First-principles data

Task: estimate the vdW-DF2 result for GePb4Te5 (I4) (remark: doubtful).
Answer: hole mass (harmonic mean over directions) 0.168 m_e

Q: What does r2SCAN+D3(BJ) give for BaIn2Ir4Sn4 (I-42m) (remark: doubtful: the gap is so narrow that the bands may be inverted)?
A: The hole mass (harmonic mean over directions) is 0.470 m_e.

Task: estimate the DFT-r2SCAN result for BiCsSr (P4/nmm).
Answer: hole mass (harmonic mean over directions) 1.060 m_e

Q: What does DFT-HSE06 give for In8Ga4Sb5P7 (C2)?
A: The hole mass (harmonic mean over directions) is 0.121 m_e.

Q: What does PBEsol+D3 give for a sheet of InSbSe (Pm) (1 ML)?
A: The hole mass (harmonic mean over directions) is 3.334 m_e.

Task: estimate the DFT-r2SCAN result for BrI5In2K2 (P1).
Answer: hole mass (harmonic mean over directions) 0.760 m_e and energy of mixing from KInI3 and KInBr3 in the R3 structure 3.484 meV/atom

Task: estimate the DFT-r2SCAN result for Sc4Si3GeO14 (P1).
Answer: hole mass (harmonic mean over directions) 1.970 m_e and energy of mixing from Sc2Si2O7 and Sc2Ge2O7 in the P21/c structure 4.404 meV/atom

Task: estimate the rev-vdW-DF2 result for Ga2InSeTe2 (Cm).
Answer: hole mass (harmonic mean over directions) 0.430 m_e

Task: estimate the r2SCAN+rVV10 result for As2MgP2 (P2_1/c).
Answer: hole mass (harmonic mean over directions) 0.297 m_e and median energy of the optical transitions 4.343 eV

Q: What does rVV10 give for a sheet of Cu2MoSe4 (I-42m) (2 layers)?
A: The hole mass (harmonic mean over directions) is 0.572 m_e.

Q: What does r2SCAN+D3(BJ) give for a sheet of MoReS4 (Pm) (2 monolayers)?
A: The hole mass (harmonic mean over directions) is 0.858 m_e.

Q: What does PBEsol+D3(BJ) give for Cd4SSe4Zn (P1)?
A: The hole mass (harmonic mean over directions) is 0.210 m_e.

Q: What does vdW-DF3-opt1 give for ScCuSSe (C2/m)?
A: The hole mass (harmonic mean over directions) is 0.345 m_e.

Task: estimate the DFT-HSE06 result for Mg3O8Sn5 (P4mm).
Answer: hole mass (harmonic mean over directions) 1.450 m_e

Q: What does DFT-r2SCAN give for NaSr2Pb2B3N6 (Fmmm)?
A: The hole mass (harmonic mean over directions) is 0.552 m_e, the shear modulus (Hill average) is 41.65 GPa, the Young's modulus (Hill average) is 106.6 GPa, the Poisson's ratio (Hill average) is 0.280, the longitudinal speed of sound in a polycrystal is 4.923 km/s and the transverse speed of sound in a polycrystal is 2.724 km/s.

Q: What does DFT-PBEsol give for CdHgZn6Se8 (Cm)?
A: The hole mass (harmonic mean over directions) is 0.208 m_e.

Task: estimate the DFT-PBEsol result for Ca4Cu3AgTe4F4 (I-42m) (remark: doubtful).
Answer: hole mass (harmonic mean over directions) 0.456 m_e

Q: What does DFT-r2SCAN give for Cd2CsO8Ti2Tl3 (P-4)?
A: The hole mass (harmonic mean over directions) is 1.398 m_e and the median energy of the optical transitions is 6.572 eV.

Task: estimate the EV93 result for Br6KNaTe (P312) (remark: doubtful).
Answer: hole mass (harmonic mean over directions) 4.075 m_e

Task: estimate the DFT-HSE06 result for Na3LiH4Se4 (P2).
Answer: hole mass (harmonic mean over directions) 1.174 m_e, shear modulus (Hill average) 3.26 GPa, Young's modulus (Hill average) 9.01 GPa, highest zone-centre vibration of the computed cell 2402 cm⁻¹, Poisson's ratio (Hill average) 0.384 and longitudinal speed of sound in a polycrystal 2.734 km/s

Task: estimate the r2SCAN+D3(BJ) result for a sheet of S4SnZr (C2/m) (2 monolayers).
Answer: hole mass (harmonic mean over directions) 0.383 m_e

Task: estimate the WC result for AlVO4 (Cmcm).
Answer: hole mass (harmonic mean over directions) 1.884 m_e

Task: estimate the mTASK result for As4Ga2MgSn (I-42m).
Answer: hole mass (harmonic mean over directions) 0.199 m_e

Task: estimate the DFT (LDA) result for CdO6Sr2Te (C2/m) (remark: doubtful).
Answer: hole mass (harmonic mean over directions) 2.267 m_e